{"compound": "cubic U3Si", "method": "MS-PBEl", "E_form [eV atom⁻¹]": -0.13, "measured": "U3Si (I4/mcm): formation enthalpy = -22 kcal/mol (298 K)"}